Calculated properties

tetragonal LaFeNi$_{8}$Si$_{4}$ in I4/mcm by r²SCAN → theoretical density 7.41 g/cm3, crystal binding energy relative to isolated atoms 5.14 eV/atom, electronic density of states at the Fermi level N(E$_{F}$) 0.578 per eV per atom
monoclinic Sr$_{2}$BC$_{2}$N$_{2}$(CN) in Cm by r²SCAN → theoretical density 2.91 g/cm3, crystal binding energy relative to isolated atoms 5.62 eV/atom
orthorhombic CuAlF$_{5}$ in Pmma by r²SCAN → theoretical density 3.96 g/cm3, signed distance to the hull of all other phases (positive above) 40 meV per atom, crystal binding energy relative to isolated atoms 4.65 eV/atom
hexagonal SrSb in P6$_{3}$/mmc by r²SCAN → theoretical density 4.65 g/cm3, signed distance to the hull of all other phases (positive above) 20 meV per atom, crystal binding energy relative to isolated atoms 3.32 eV/atom, electronic density of states at the Fermi level N(E$_{F}$) 0.25 per eV per atom
rhombohedral Ba$_{2}$Sr$_{2}$As$_{2}$Te in R$\bar{3}$m by r2SCAN+rVV10 → theoretical density 4.51 g/cm3, crystal binding energy relative to isolated atoms 3.98 eV/atom
LuHfHO3 in P-1 by r²SCAN → theoretical density 9.21 g/cm3, signed distance to the hull of all other phases (positive above) 52 meV per atom, crystal binding energy relative to isolated atoms 6.68 eV/atom
rhombohedral CsTi$_{2}$Cl$_{9}$ in R3m, non-spin-polarized by PBE → theoretical density 1.99 g/cm3, crystal binding energy relative to isolated atoms 3.75 eV/atom
monoclinic Cr$_{3}$Mn$_{5}$As$_{8}$ in C2/m by r²SCAN → theoretical density 6.18 g/cm3, signed distance to the hull of all other phases (positive above) 3 meV per atom, crystal binding energy relative to isolated atoms 3.53 eV/atom, electronic density of states at the Fermi level N(E$_{F}$) 0.40 per eV per atom